First-principles data

[r²SCAN+SOC] Ba2Rh (100) in P42/mnm, No. 136, 10.7 Å film: workfunction = 2.15 eV
[PBEsol] Ga3AlN3As in Cm, No. 8: density of states N(E) averaged over approximately E_F ± 0.4 eV = 0.070 states/eV per atom
[HSE06] Rb2LiCrI6 (10-10) in P-3m1, No. 164, 20.5 Å film: E_surf = 0.06 J/m²
[r2SCAN] Cu3ZnAl2 (001) in Imma, No. 74, 12.5 Å film: ⟨d_NN⟩ = 2.529 Å, height difference between the highest and lowest nuclei in the film = 10.60 Å, minimum interatomic distance = 2.515 Å
[HSE06] WPt4Cu3 in I4/mmm (remark: doubtful: it includes the strain energy of another functional's geometry): formation energy = -0.24 eV/atom
[N12] Ag3Zn3Al in P63/m, No. 176, neutral Zn_Al defect, 28-atom cell, from the pure elements (remark: doubtful: it includes the strain energy of another functional's geometry): E_f = -0.04 eV
[r2SCAN] Cs2In2As2S, (110)-oriented film, about 12 Å thick (on the ordered crystal's own axes), with Rb for the outermost Cs: E_vac − E_VBM = 3.68 eV
[MACE-MPA-0 (machine-learned potential)] Sr2Y2O5 in C2/m, No. 12: elastic-constant Debye temperature T_D = 410.9 K
[r²SCAN+rVV10] beta-In2S3: theoretical largest energy gap near the Fermi level = 1.450 eV, theoretical E_gap (HOMO-LUMO) = 1.450 eV; vs experiment: band gap = 2.1 eV
[HSE06] BeZn3Te2S2 in Cmm2, No. 35: theoretical bandgap = 2.08 eV
[HSE06] PtGaSi in P4/nmm, neutral Si-on-Ga antisite, 24-atom cell: density of states N(E) averaged over approximately E_F ± 0.4 eV = 0.249 states/eV per atom
[PBEsol] RbBr2Cl (010) in Cm, No. 8, 7.7 Å film: ⟨d_NN⟩ = 2.650 Å, minimum interatomic distance = 2.448 Å
[vdW-DF2] Co3PdNi2 in P-6m2, (11-20) surface, 7.6 Å film: magnetization M = 1.14 μB/atom
[HSE06] Zn2Ga2Al3 in C2/m: density of states N(E) averaged over approximately E_F ± 0.2 eV = 0.316 states/eV per atom
[r2SCAN] In3GaN4 in R-3m, No. 166, neutral V_N defect (next to 3 Ga and 3 In), 32-atom cell, from the pure elements (remark: doubtful): E_f = 1.84 eV
[optB88-vdW] La4Y4BiSb3 in I4mm, No. 107 (remark: doubtful: it includes the strain energy of another functional's geometry): formation energy = -0.85 eV/atom